Calculated properties

Q: What does vdW-DF-cx give for InAsSe (C2/m, monoclinic)?
A: The net magnetic moment is 0.00 μB/atom.

Task: estimate the DFT (r2SCAN) result for Ti6GeC4As (P-6m2, hexagonal).
Answer: net magnetic moment 0.00 μB/atom

Task: estimate the DFT (r2SCAN) result for Zn3Ca5 (I4/mcm, tetragonal).
Answer: net magnetic moment 0.05 μB/atom

Q: What does DFT (r2SCAN) give for Sc6Co2In (Immm)?
A: The net magnetic moment is 0.01 μB/atom.

Task: estimate the DFT (r2SCAN) result for Ti3Si (P4_2/n, tetragonal).
Answer: net magnetic moment 0.00 μB/atom

Q: What does r2SCAN+U give for trinickel bis(orthophosphate) (Cmce, orthorhombic) (remark: the magnetic order is undecided)?
A: The net magnetic moment is 0.15 μB/atom.

Task: estimate the DFT (r2SCAN) result for HgAgF6 (P-1, triclinic).
Answer: net magnetic moment 0.00 μB/atom

Task: estimate the DFT (r2SCAN) result for In7Te (Fm-3m, cubic).
Answer: net magnetic moment 0.00 μB/atom

Q: What does DFT (r2SCAN) give for Ag2AsSe3 (Imm2)?
A: The net magnetic moment is 0.00 μB/atom.

Task: estimate the r2SCAN+rVV10 result for germanium(II) selenide (Cmcm, orthorhombic).
Answer: net magnetic moment 0.00 μB/atom

Q: What does DFT (r2SCAN) give for Ti2Ni-type CoHf2?
A: The net magnetic moment is 0.00 μB/atom.

Task: estimate the hybrid DFT (HSE06) result for α-cesium monoantimonide.
Answer: net magnetic moment 0.00 μB/atom